Cd1 Cs5 F15 Ni4 [P63/mmc] by r2SCAN+U -> rms displacement at 298 K (F, c) 0.116 Å, rms displacement at 298 K (F, perpendicular to c) 0.121 Å
Fe1 O6 Sb1 V1 [P42nm] by r2SCAN+U and HSE06 -> electronic permittivity 5.46, ionic permittivity 29.1, refractive index 2.34, birefringence 0.119, reflectance below the gap 0.160, electronic polarisability 13.7 Å³ per formula unit
Au15 Pd1 [P-6m2] by r2SCAN -> formation energy -0.01 eV/atom
A15 V3Co by r2SCAN (remark: without LO-TO splitting) -> highest zone-center phonon frequency 378 cm-1